DFT results

VNbO4 (Cmmm) was studied in HSE06, where its net magnetic moment μ equals 0.33 μB/atom.

Within MACE-MPA-0 (machine-learned potential), Hf2Si6C7Ge (P3m1) is found to have a formation energy from the elements of -0.10 eV/atom.

O3-NaCrO2 (R-3m) was studied in PBEsol (remark: not the ground state), where its atomic volume equals 10.2 A^3/atom.

Within PBE+D3(BJ), an atomically thin sheet of Sb2SSeTe (+1.5% biaxial strain in its plane) is found to have a strain energy per atom of 3.548 meV/atom and an average in-plane stress (tensile positive) of 1.303 N/m.

PF4I (P4/nmm) was studied in LDA, where its electron effective mass m* equals 0.48 mₑ.

Within revPBE, cadmium tin oxide (CdSn3O4) (Pm-3m) is found to have a lowest ω_opt(Γ) (< 0 if imaginary) of -287.3 cm⁻¹.

Within MACE-MPA-0 (machine-learned potential), CuAl4 (R-3m) (remark: without LO-TO splitting) is found to have a highest phonon wavenumber at q = 0 (without LO–TO splitting) of 278 cm⁻¹.

Within PBEsol, Hf2ZrTiN4 (R3m) (+0.5% uniaxial strain along [11-20]) is found to have a mean density of states in a window of roughly ±0.2 eV centred on E_F of 0.315 states/eV per atom, a strain energy per atom of 0.311 meV/atom and an axial stress under uniaxial loading (tensile positive) of 1.908 GPa.